First-principles data

PBE predicts that Ge replacing Al (site 4 of 4) in monoclinic Al7As2InP6 in C2 (1 in 14) has a lattice constant a of 23.09 Å, a lattice constant b of 5.641 Å, a lattice constant c of 5.635 Å, a mean distance from the doped site to its 4 nearest neighbours of 2.483 Å and a change in volume per atom of 0.589 %.

PBEsol gives the (11-20) surface of trigonal C2FSc3 in P-3m1 (9.9 Å film) a mean distance to the nearest neighbour of 2.148 Å, a distance between the film's outermost nuclei of 8.040 Å and a shortest distance between two atoms of 2.065 Å.

HSE06 gives triclinic S5Se3Sn3Zr in P1 (remark: doubtful: it includes the strain energy of another functional's geometry) an energy of mixing from ZrSn3Se8 and ZrSn3S8 in the P-3m1 structure of 8.439 meV/atom.

PET-OMat-S (machine-learned potential) predicts that the (11-20) surface of ScNbC2 in R-3m (8.0 Å film) has a surface energy of 2.81 J/m².